At the r²SCAN+rVV10 level, KGaSb4 (Pnma) shows a mass density of 5.08 g/cm³, a formation energy with respect to competing phases of -27 meV/atom and a crystal binding energy relative to isolated atoms of 2.83 eV/atom.